crystal, space group, theory, remark, highest zone-center phonon [cm⁻¹]
LuRu3Si2, P6/mmm, PET-MAD-S 1.6 (machine-learned potential), without LO-TO splitting, 440